First-principles data

r²SCAN+rVV10 gives the band of the bend of CH bonded to two C and Ru (mixed with the C-C stretch of CH bonded to two C and Ru; the 2nd highest in wavenumber of 6 such; one mode per cell) at the reacting site after the step Ru(EtCp)2 → C14H17Ru* + H* (Ru(EtCp)2 dissociates at a C-H bond of an ethyl's CH3) on Ir(111), with a quarter layer of O in fcc hollows (2×2) (1.0 nm² cell) (remark: not checked against measurements; the product may have lower forms) an IR band intensity per simulation cell (electric field along the surface normal) of 0.2 km/mol.